## amorphous InGaZnO_x (In/Ga/Zn molar ratio 3/1/1), Zn atom (neighbours O at 1.91, 1.93 and 1.94 Å; nearest metal Zn at 3.14 Å; 2.66 Å from the defect) at an O vacancy (charge +2; the missing O was bonded to 3 In and 1 Zn; nearest metals In at 2.2 Å, In at 2.4 Å, Zn at 2.7 Å, In at 2.7 Å and Zn at 2.9 Å)
LAK ΔSCF on r2SCAN geometries results
remark: not checked against measurements; a learned potential made the glass; without the cell's charged background, about 0.2 eV higher per unit of positive charge
ΔE_B(Zn 2p) with respect to the pristine-film Zn average: 0.71 eV

## a-In-Zn-O (cation ratio In:Zn = 1:1), Zn atom (neighbours O at 1.87, 1.87 and 1.93 Å; nearest metal In at 3.04 Å; 2.4 Å from the defect) at an O vacancy (charge +2; the missing O was bonded to 2 In and 2 Zn; nearest metals Zn at 2.4 Å, In at 2.5 Å, Zn at 2.7 Å, In at 2.8 Å and Zn at 2.9 Å)
HSE06 ΔSCF on r2SCAN geometries results
remark: not checked against measurements; a learned potential made the glass; without the cell's charged background, about 0.2 eV higher per unit of positive charge
ΔE_B(Zn 2p) with respect to the pristine-film Zn average: 1.01 eV

## a-In-Zn-O (cation ratio In:Zn = 5:1), Zn atom (neighbours O at 1.93, 2.02 and 2.08 Å; H at 1.73 Å; nearest metal In at 3.09 Å; 1.73 Å from the defect) at an O vacancy holding one H (charge +1; as H on metal; the missing O was bonded to 2 In and 2 Zn; nearest metals Zn at 1.9 Å, In at 2.2 Å, In at 2.3 Å, Zn at 2.7 Å and In at 3.8 Å)
HSE06 ΔSCF on r2SCAN geometries results
remark: not checked against measurements; a learned potential made the glass; without the cell's charged background, about 0.2 eV higher per unit of positive charge
ΔE_B(Zn 2p) with respect to the pristine-film Zn average: 0.29 eV

## zinc-blende ZnS, Vac_S–Vac_S pair, charge +2, atom: Zn with 2 S at 2.41 to 2.50 Å and 2 Zn at 2.69 to 2.75 Å, part of the defect
HSE06 ΔSCF on r2SCAN geometries results
remark: such values missed their lab check, which had only other elements
Zn 2p BE shift vs. pristine crystal: 1.05 eV

## amorphous Ga-Zn oxide (Ga:Zn = 1:1), nearest metal to an H on metal at an O vacancy holding one H (charge +1)
HSE06 ΔSCF on r2SCAN geometries results
remark: not checked against measurements; a learned potential made the glass; without the cell's charged background, about 0.2 eV higher per unit of positive charge; some sites include a lasting rearrangement of the glass
mean Zn 2p core-level binding-energy shift over 10 Zn sites (relative to the Zn mean in the defect-free film): 0.32 eV
Zn 2p BE shift vs. the defect-free film's Zn mean (lowest of 10 Zn sites): 0.00 eV
Zn 2p core-level binding energy shift relative to the Zn average in the defect-free film (maximum over 10 sites where the atom is Zn): 0.68 eV